Simulation summary

1. diamond cubic Si (Fd-3m), Ga on Si's site next to Te on Si's site: HSE binding energy (positive if they attract) (Fermi level at the valence band's top) 1.31 eV, binding energy (positive if they attract) (Fermi level at mid-gap) 1.31 eV, binding energy (positive if they attract) (Fermi level at the conduction band's bottom) 0.84 eV, binding energy (positive if they attract) (between neutral defects) 1.98 eV
2. alpha-quartz silicon dioxide, arsenic substitutional on silicon next to an arsenic substitutional on silicon: HSE (remark: the host may rearrange around As_Si–As_Si(-2)) binding energy (positive if they attract) (As_Si(-1) + As_Si(-1) → As_Si–As_Si(-2)) 0.53 eV
3. fluorite calcium fluoride, oxygen substitutional on fluorine next to an oxygen substitutional on fluorine: r²SCAN binding energy (positive if they attract) (O_F(0) + O_F(0) → O_F–O_F(0)) 1.49 eV, binding energy (positive if they attract) (O_F(-1) + O_F(-1) → O_F–O_F(-2)) -0.67 eV
4. rutile (titania), magnesium substitutional on titanium next to a hydrogen interstitial: HSE (remark: sensitive to the host's soft mode) binding energy (positive if they attract) (Mg_Ti(-2) + H_i(+1) → Mg_Ti–H_i(-1)) 0.09 eV
5. HfZrO4 (Pc), Y on Hf's site next to Y on Hf's site, an ordered alloy: PBE0 (remark: the host may rearrange around Y_Hf–Y_Hf(+2); the host may rearrange around Y_Hf(+1)) binding energy (positive if they attract) (Y_Hf(+1) + Y_Hf(+1) → Y_Hf–Y_Hf(+2)) 0.24 eV
6. m-hafnia, strontium substitutional on hafnium next to a fluorine interstitial: PBE0 (remark: Sr_Hf–F_i can rearrange into a lower defect; F_i can rearrange into a lower defect) binding energy (positive if they attract) (Sr_Hf(-2) + F_i(-1) → Sr_Hf–F_i(-3)) 0.36 eV
7. HfSiO4 (I41/amd), La on Hf's site next to La on Hf's site: r²SCAN binding energy (positive if they attract) (La_Hf(0) + La_Hf(0) → La_Hf–La_Hf(0)) 0.14 eV, binding energy (positive if they attract) (La_Hf(-1) + La_Hf(0) → La_Hf–La_Hf(-1)) 0.12 eV, binding energy (positive if they attract) (La_Hf(-1) + La_Hf(-1) → La_Hf–La_Hf(-2)) -0.27 eV
8. IGZO (InGaZnO4) (P2/m), antisite gallium on the zinc sublattice next to a magnesium substitutional on zinc, an ordered alloy: r²SCAN binding energy (positive if they attract) (Ga_Zn(+1) + Mg_Zn(0) → Ga_Zn–Mg_Zn(+1)) 0.01 eV